At the AM05 level, InGa₆Sb₅As₂ in #160 (+3% (0001) biaxial strain) shows a density of states within about 0.4 eV of the Fermi level of 0.073 states/eV per atom.
According to PET-OMAD-S+D3(BJ) (machine-learned potential), In₆Se₅S in #156 has an elastic constant C44 of 14.41 GPa and a Poisson's ratio (Hill average) of 0.280.